Computed values

LDA predicts that trigonal CsLi2Mo2O8Rb in #143 (remark: doubtful) has a CBM effective mass of 6.22 m_e.
vdW-DF-C09 gives triclinic BrI3LiMnNa in #1 (remark: doubtful) a CBM effective mass of 6.40 m_e.
TASK gives a 2D sheet of monoclinic MoS3TeW in #6 (2-layer slab) (remark: doubtful) a CBM effective mass of 0.49 m_e.
r2SCAN predicts that triclinic Bi2HfO2S4Sr in #1 has a CBM effective mass of 0.86 m_e.
PBEsol predicts that Mg5STe2Se2 in Cm has a CBM effective mass of 0.19 m_e.
r2SCAN+D3(BJ) predicts that kermesite (antimony oxysulfide) has a CBM effective mass of 0.43 m_e.
r2SCAN gives Rh4As4Te3Se in R3 a CBM effective mass of 0.41 m_e.
r2SCAN gives monoclinic AsNOTh2 in #10 a CBM effective mass of 0.65 m_e.
r2SCAN predicts that tetragonal Be2GeP4Si in #82 has a CBM effective mass of 0.33 m_e.
r2SCAN+D3(BJ) predicts that monoclinic bismuth rhodium bromide BiRhBr6 in #5 has a CBM effective mass of 1.36 m_e.
vdW-DF3-opt2 gives trigonal lithium hexafluoroplumbate in #162 a CBM effective mass of 0.84 m_e.
r2SCAN gives trigonal magnesium cadmium hafnium nitride MgCd2Hf3N6 in #157 a CBM effective mass of 0.30 m_e.
SCAN gives monoclinic Pb4SSe3 in #12 (remark: doubtful) a CBM effective mass of 0.15 m_e.
TASK predicts that Ba4SnS5 in I4/m (remark: doubtful) has a CBM effective mass of 0.31 m_e.
rVV10 gives monoclinic Br2NbSe2 in #12 (remark: doubtful) a CBM effective mass of 0.53 m_e.
HISS predicts that YHBrI in P63mc has a CBM effective mass of 0.79 m_e.
HISS predicts that CsVCl6 in F-43m has a CBM effective mass of 3.43 m_e.
r2SCAN gives tetragonal Ag2CuInSe4Ti in #111 a CBM effective mass of 0.74 m_e.
SCAN+rVV10 gives monoclinic thallium lead iodide Tl2PbI4 in #12 a CBM effective mass of 0.38 m_e.
HISS predicts that InSiO3 in P-31m has a CBM effective mass of 0.41 m_e.
r2SCAN gives orthorhombic potassium palladium telluride K2Pd3Te4 in #69 a CBM effective mass of 0.43 m_e.
optB88-vdW gives tetragonal Ag2MgS4Si in #121 a CBM effective mass of 0.22 m_e.
PBEsol gives NaCu3ZrTe2S2 in Cmm2 a CBM effective mass of 0.66 m_e.
LDA predicts that rhombohedral hafnium titanium sulfide Hf3TiS8 in #166 has a CBM effective mass of 0.58 m_e.